DFT results

1. Ni3GeSi2 (No. 25): revTPSS (remark: doubtful: it includes the strain energy of another functional's geometry) formation energy -0.45 eV/atom
2. YCl3, 2D sheet, under an in-plane biaxial strain of +1.5%: DFT-PBEsol ionization energy 8.37 eV
3. WMo3 (P2/m), -3% biaxial strain in the (001) plane: DFT-PBEsol volume 15.0 Å³/atom
4. ordered SrTe0.75Se0.25 (No. 221): DFT-PBEsol static dielectric constant 13.4